Formula & Space group & Method & Remark & Highest-frequency Γ mode without LO–TO splitting [1/cm] \\
\hline
Au$_{2}$PtBa$_{3}$Sb$_{3}$ & R32 & HSE06 hybrid DFT & without LO-TO splitting & 174 \\
ZnNi$_{3}$C & Pm$\bar{3}$m & HSE06 hybrid DFT & without LO-TO splitting & 548 \\